formula; space group; method; remark; net moment [μB/atom]
Li3BN2; P42/mnm; r2SCAN+rVV10; -; 0.0
Sr3Mn4Si2As2; I4/mmm; r2SCAN meta-GGA; -; 0.0
Cu1 K3 Li2 S3; No. 59; r2SCAN meta-GGA; -; 0.0
As2 Be1 Ca1; No. 11; r2SCAN meta-GGA; -; 0.0
BaLaCo4As4; P4/mmm; r2SCAN meta-GGA; the magnetic order is undecided; 0.0
In2 S4 Zn1; No. 8; DFT (PBE); -; 0.0
Fe3 O6 V1; No. 33; r2SCAN+U+rVV10; the magnetic order is undecided; 0.3
Co2 Mn3 O8; No. 160; r2SCAN meta-GGA; -; 0.4
Cu1 F4 K1; No. 63; r2SCAN meta-GGA; -; 0.0
Ag1 I3 Rb1; No. 14; r2SCAN meta-GGA; -; 0.0
C3 Mo2 Ti1; No. 164; r2SCAN meta-GGA; -; 0.0
Li2MnCl5; I4/m; r2SCAN+U+rVV10; -; 0.0